[DD-PBE0 on r2SCAN geometries] interstitial Al atom in phosphosilicate glass with P/Si ratio 1/8, net charge +2, Fermi energy at midgap, cell average over ground-state sites (remark: not checked against measurements; the glass is a bond-switching model; charge or spin leaves the guest in some cells; this method may prefer other sites): insertion energy relative to an isolated Al atom = -3.59 eV
[scalar-relativistic r2SCAN] phosphorus–yttrium neutral-atom pair in isolation, lowest-lying state found, central collision (b = 0), energy in the centre-of-mass frame (remark: not checked against measurements): closest-approach distance at 1000 eV = 0.524 Å, closest-approach distance at 3000 eV = 0.3487 Å
[B3LYP-D4/C-PCM] the first transition state in the aqueous cleavage of the Si-H bond of Si(OSiH3)(SiH3)(OH)-H (a cluster model of silicon with oxygen) by HF, 3 further explicit waters, etchant at 1 mol/L, associative path; at this point: Si-F forms and 3 H transfers: Si–H distance to the leaving group = 1.481 Å, magnitude of the unstable-mode frequency = 541 1/cm, Si-F distance (forming bond) = 1.925 Å, ∠(forming bond, bond to LG) = 84 deg
[r2SCAN with a full core hole] amorphous In-Zn oxide (In:Zn = 1:1), O atom (neighbours Zn at 1.94 Å (which has 4 O), Zn at 2.06 Å (4 O), Zn at 2.16 Å (5 O), Zn at 2.19 Å (5 O), In at 2.36 Å (6 O)), defect-free, quenched sample 3, 1 eV broadening, energy scale calibrated to ZnO's measured peak (remark: such values missed their lab check; a learned potential made the glass): rising-edge energy at 0.25 Mb in the O K-edge absorption spectrum = 531.79 eV, O K-edge absorption centroid position in the 528–548 eV window = 538.39 eV, location of the 1st of 4 maxima in the O K-edge absorption cross-section = 533.8 eV, absorption peak position E_peak at the O K edge (peak 2 of 4) = 539.7 eV, oxygen K-edge NEXAFS peak position (3rd peak out of 4) = 544.7 eV, energy of the 4th of 4 peaks in the oxygen K-edge X-ray absorption spectrum = 546.4 eV
[r2SCAN with semicore states] non-crystalline In–Ga–Zn oxide with [In]:[Ga]:[Zn] = 5:1:6, O atom (bonded to 4 In at 2.12 to 2.21 Å), defect-free, melt-quenched sample 2 (remark: such values missed their lab check; a learned potential made the glass): C_Q(¹⁷O) = 1.81 MHz
[BEEF-vdW on rescaled rev-vdW-DF2 geometries] O in place of one Ta atom 4.0 Å below the Al-terminated Al3Ta(110) surface, O relaxes off the site (remark: the same calculation in rev-vdW-DF2 missed its lab check on pure metals): E_sub (O from H2O(g) − H2(g), Ta to Ta(s)) = 0.95 eV
[rev-vdW-DF2] I adatom overlayer on Cu(111), cell cross-section 0.9 nm^2: average formation energy per adsorbate with respect to I2 gas, 7.8 adsorbates/nm² = -1.38 eV
[rev-vdW-DF2 in Quantum ESPRESSO on VASP's geometries] an antiparallel bilayer of GaS on H-MoTe2 midway between AbA BaaB and AbA CbbC stacking, sites lettered from the bottom, anions in capitals, strained to a common lattice (remark: not checked against measurements; sensitive to the choice of valence shells): energy relative to AbA BaaB stacking = 18.44 meV per unit cell
[HSE06] near-interfacial interstitial H in a stack of nitrided SiO2 on the polar faces of 4H-SiC, in amorphous SiO2, 1.9 Å from interface 1 (nitrided SiO2 on Si-face 4H-SiC(0001)), bonded to 1 N for q = +1 and 1 Si for q = -1 (remark: one site in one model; this method missed its lab check): defect level (+1/-1) above EV of 4H-SiC = 2.30 eV, thermodynamic charge-transition level ε(+1/-1) below the conduction-band minimum of 4H-SiC = 0.84 eV, ε(+1/-1) − E_VBM, a-SiO2 = 4.84 eV, depth of the (+1/-1) defect level below the conduction band edge of amorphous SiO2 = 2.63 eV
[LAK on r2SCAN geometries] amorphous form of InGaZnO4, O atom (neighbours Ga at 1.90 Å (which has 4 O), Ga at 1.91 Å (4 O), Zn at 2.06 Å (4 O); 2.42 Å from the defect) at interstitial H (charge 0; as H on metal; nearest metals Zn at 1.6 Å, In at 2.0 Å, Zn at 2.5 Å, Zn at 2.7 Å and Ga at 3.0 Å) (remark: a learned potential made the glass; the structure isn't a minimum in HSE06; this form is never the stable one in HSE06): s-like net spin within the atom's PAW radius = 0.004 electrons, p spin population ρp inside the atom's PAW sphere = 0.112 electrons
[RPBE-D3//r2SCAN+rVV10] ZrCl4 adsorbed on AlN(0001), with NH2 on three in four of the top Al atoms and NH3 on the rest, coverage 1.00 per nm², intact (remark: not checked against measurements; the slab has an unscreened polarization field): Ead (negative values indicate attraction to the surface) = -1.52 eV
[transition-state theory on r2SCAN+rVV10] amorphous HfO2 film surface with an areal OH density of 6.7/nm², reaction O-H* + Hf(OtBu)4 → O-Hf(OtBu)3* + tBuOH (Hf(OtBu)4 = tetrakis(tert-butoxo)hafnium) at a full inhibitor layer of butanethiol (bound by BuSH + OH* → C4H9S* + H2O; 3.3 per nm²), less one molecule per cell,, 1.19 nm² surface unit cell, gas-phase pressure of 10 Pa (remark: not checked against measurements; an unconfirmed saddle; crowded by its periodic images; one patch of a glass that a learned potential made; the separated products may be too high; with estimated vibrations): lg(r_net / s⁻¹) per site, competing pathways excluded, T = 150 °C = 2.0, lg(r_net / s⁻¹) per site, competing pathways excluded, T = 250 °C = 0.3, lg(r_net / s⁻¹) per site, competing pathways excluded, T = 350 °C = -0.8
[r2SCAN+rVV10] otherwise hydrogen-covered silicon (001)-(2×1) surface, reaction SiH3Cl(g) → SiH3* + Cl* (dissociative adsorption) at neighbouring atoms of two dimers in one row (bare Si and bare Si), periodic surface cell, 2.36 nm²: R(Si-Si) in the transition-state geometry, new bond = 3.00 Å, R(Cl-Si) in the transition-state geometry, new bond = 2.33 Å, TS bond length of the Si–Cl bond that is cleaved = 2.24 Å, lower bound on the imaginary mode frequency at the first-order saddle point = 171 1/cm
[rev-vdW-DF2] reaction Ti(N(CH3)2)2Cl* → Ti(N(CH3)2)2* + Cl* on N/Ti-terminated TiN(100) (remark: this method puts whole depositions too far uphill): ΔE of reaction with adsorbates at infinite separation = 0.78 eV
[PBEsol on HSE06 geometries] anatase (titanium(IV) oxide), substitutional Fe impurity at the Ti site, charge +1, spin 3/2, about D2d symmetry, nucleus: O with 3 Ti at 1.88 to 1.99 Å, 4.21 Å from the atom with the most spin, mean of 4 alike (remark: a lower, rearranged state exists): ¹⁷O isotropic hyperfine coupling constant = 0.15 MHz, ¹⁷O dipolar hyperfine coupling T (A∥ = a_iso + 2T) = 0.23 MHz, ¹⁷O NQCC = -1.24 MHz, net spin within the atom's Voronoi cell = -0.003 electrons
[LAK + Boltzmann transport with a constant relaxation time] intermetallic Ta6Zn7 (R-3m), geometry optimized at the r²SCAN level (remark: the same calculation in r2SCAN missed its lab check on Hall coefficients for a constant mean free path): low-field Hall coefficient R0 for H ∥ a at T = 295 K = 7.54 ×10⁻¹⁰ m³/C, ordinary Hall resistivity per unit field ρH/B at 295 K for weak B along c (negative for electron-like conduction) = -23.1 ×10⁻¹⁰ m³/C, direction-averaged ordinary low-field Hall coefficient RH at 295 K (negative for electrons) = -2.66 ×10⁻¹⁰ m³/C
[ωB97X-D3(BJ)] transition state of the gas-phase abstraction Ru(EtCp)(dmpd) + CH3 → Ru(CH3C(CH2)CHC(CH2)CH2)(EtCp) + CH4, doublet path; dmpd: 2,4-dimethylpentadienyl: abs(ν_imag) = 1735 1/cm, net Hirshfeld charge on the first reactant moiety = 0.02 e, net spin population on the first reactant fragment = 0.47
[ωB97M-V//ωB97X-D3(BJ)] gas-phase DEA reaction SbH2F + e⁻ → SbHF⁻ + H (remark: not checked against measurements): thermodynamic threshold (T = 0 K) = 1.33 eV
[RPBE] C-doped Σ3(110) twist grain boundary in bcc molybdenum, solute concentration at the boundary of 1 atom/0.84 nm² (remark: only its sign in r2SCAN was checked against measurements): Rice-Wang embrittlement energy per solute atom, signed negative for embrittlers and positive for cohesion enhancers, solute at its lowest-energy site on either fracture surface = -0.39 eV
[r2SCAN ΔSCF on r2SCAN+rVV10 geometries] (2×2)-O_fcc/Ir(111) at θ_O = 0.25, Si atom (bonded to 3 Cl and Si; one of 2 alike) of intact adsorbed Si2Cl6, areal coverage of 0.98 per square nanometer (remark: its lab check passed, but had no case like this; at best metastable, as a reacted form is lower): Si 2p3/2 core-level binding energy (CLBE, Fermi-level reference, aligned to one measured peak) = 102.56 eV
[transition-state theory on r2SCAN+rVV10] uncovered Pt(111) surface, reaction SiMe3* → SiMe2* + Me* (further dissociation; following SiMe3(NMe2) → SiMe3* + NMe2*; the grafted Si is bonded to one Pt of the surface), periodic surface cell, 1.07 nm² (remark: not checked against measurements; its electronic state is in doubt): log10 of the rate coefficient in s⁻¹ for crossing the barrier from the path's starting point at 100 °C = 5.7, log10 of the rate coefficient in s⁻¹ for crossing the barrier from the path's starting point at 200 °C = 7.1, log10 of the rate coefficient in s⁻¹ for crossing the barrier from the path's starting point at 300 °C = 8.1, log10 of the rate coefficient in s⁻¹ for crossing the barrier from the path's starting point at 400 °C = 8.7
[r2SCAN on r2SCAN+rVV10 geometries] am-Al2O3 with a surface OH concentration of 7.2 per nm², C atom (in CHF2; bonded to H and 2 F, and to O of the surface) of reacted CF2 (turned into CH2F2O (with H2O from the slab, with no bond to the surface)), areal coverage of 0.90 per square nanometer (remark: one small patch, and a learned potential made the glass; the surface is metastable, as it has a lower form; other products may be lower): Q_Bader of C (ground state) = 1.74 e, Bader charge on C in the core-hole state, including the charge of the hole = 0.73 e, screening electrons gained by the adsorbate with the core hole (Bader count, which overstates charge transfer) = 0.68
[r2SCAN] P21/m AuAl(010) with 8.1 O atoms per nm², deposited at random and annealed, mean of 2 samples, 160 Å² surface cell, cell with β = 92°: mean length of the Al–O bonds joining the added atoms to the substrate = 1.77 Å
[ωB97M-V/SMD//B3LYP-D4] the aqueous cleavage of the Ge-O bond of GeCl2(OH)-OGeH3 (a cluster model of GeO2) by HF, 3 further explicit waters, etchant at 1 mol/L, associative path (remark: this method missed its lab check; the vibrations don't confirm a saddle): ΔG‡ for Ge-O bond cleavage via TS3 measured from the separated reactants at 25 °C = 40.9 kJ mol⁻¹